Simulation summary

Within rVV10, Pb$_2$Tl$_2$S$_3$ (C2/m) is found to have a lowest optical phonon at the zone centre (negative if imaginary) of 35.87 cm⁻¹.